Calculated properties

DFT-PBE run on hexagonal close-packed rhenium, neutral oxygen interstitial (O(i)), 36-atom supercell, referenced to the pure elements finished: formation enthalpy = 0.21 eV
DFT (LDA) run on S4SnTi(1 1 0) surface in Imma, no. 74, 10.2 Å thin film finished: calculated lowest direct band-gap energy E_dir = 0.693 eV